Simulation summary

Task: estimate the DFT (r2SCAN) result for Ti3RhS6 (space group R-3).
Answer: shear modulus 59 GPa and elastic modulus 145 GPa

Task: estimate the DFT (r2SCAN) result for HfTa2N (space group I4/mmm).
Answer: computed E_gap 0.00 eV

Q: What does DFT (r2SCAN) give for Li2Na2B2O5 (space group Cmcm)?
A: The mass per unit volume is 2.46 g/cm³, the energy above the lowest-energy combination of other phases is -16 meV/atom and the cohesive energy (E_coh) is 5.29 eV/atom.

Q: What does DFT (r2SCAN) give for SrUO4 (space group R-3m)?
A: The lattice thermal conductivity along the a axis at room temperature from the Boltzmann transport equation with r2SCAN is 8.16 W m⁻¹ K⁻¹, the b-axis lattice thermal conductivity at room temperature from the Boltzmann transport equation with r2SCAN is 8.16 W m⁻¹ K⁻¹, the lattice thermal conductivity along the c axis at room temperature (BTE, r2SCAN) is 8.00 W m⁻¹ K⁻¹, the r2SCAN BTE mean free path Λ50 at 50% thermal conductivity accumulation at room temperature is 19.7 nm, the average LTC at room temperature excluding isotope scattering, from r2SCAN Boltzmann transport calculations is 8.12 W m⁻¹ K⁻¹ and the relative weight of four-phonon processes in the scattering of heat-conducting phonons at room temperature (r2SCAN Boltzmann transport) is 4.2 %.

Q: What does DFT (r2SCAN) give for ordered Mg0.5Cd0.5O (space group R-3m)?
A: The formation energy is -2.06 eV/atom.

Q: What does DFT (r2SCAN) give for Mg2RuSi2 (space group Immm)?
A: The V/N is 16.3 Å³ per atom.

Q: What does hybrid DFT (HSE06) give for ilmenite-type ZnTiO3 (space group R-3) (carriers: electrons)?
A: The HSE06 minimum same-k energy spacing from the lowest conduction band to the next near the conduction band minimum (up to 5 eV) is 0.09 eV.

Task: estimate the DFT (r2SCAN) result for InY3N2 (space group P6_3/mmc).
Answer: shear modulus 70 GPa and elastic modulus 173 GPa

Task: estimate the rev-vdW-DF2 result for GeH3Cl (space group Cmc2_1).
Answer: lattice energy UL 42.6 kJ mol⁻¹

Task: estimate the Boltzmann equation in r2SCAN+rVV10 result for ZnCd2Te2S (space group Cmc2_1).
Answer: fraction of the phonon thermal conductivity carried by interband tunneling at room temperature (r2SCAN BTE) 2.39 %, max/min LTC anisotropy at room temperature (DFT-r2SCAN + BTE) 1.19, κ_lat along the lowest-conductivity axis (T = 300 K, BTE, r²SCAN) 3.19 W m⁻¹ K⁻¹, mean fractional phonon linewidth at room temperature from r²SCAN Boltzmann transport calculations 1.51 % and r2SCAN BTE lattice thermal conductivity at room temperature, averaged over x, y and z 3.57 W m⁻¹ K⁻¹

Q: What does DFT (r2SCAN) give for CrNi9Al2 (space group P4/mmm)?
A: The K0 is 201 GPa.

Task: estimate the r2SCAN+U, with HSE06's ε∞ result for FeNi2SbO6 (space group R3).
Answer: max. k_t² 1.1 %, maximum longitudinal piezoelectric voltage coefficient 27.4 mV m/N, (e31,f²/ε)_max 2.7 GPa and largest squared coupling factor of the thickness-shear mode 3.0 %

Experiment gives Cr2B (I4/mcm) a density of 6.53 g/cm³ (tetragonal).
Q: What does revTPSS give for tetragonal Cr2B?
A: The mass per unit volume is 6.92 g/cm³ and the density of states at the Fermi level is 0.80 per eV per atom.

Q: What does DFT (r2SCAN) give for Ca2Ge3O8 (space group C2/m) (temperature: 300)?
A: The lattice thermal conductivity along the c axis at room temperature (BTE, r2SCAN) is 9.80 W m⁻¹ K⁻¹.

Q: What does hybrid DFT (HSE06) give for O3-NaScO2 (space group R-3m)?
A: The computed E_gap is 5.87 eV.

Task: estimate the r2SCAN+DMFT at 600 K with a fixed double counting result for OsMn (space group Pmma) (remark: with mostly assumed scattering).
Answer: paramagnetic DMFT electronic thermal conductivity at 600 K 56.2 W m⁻¹ K⁻¹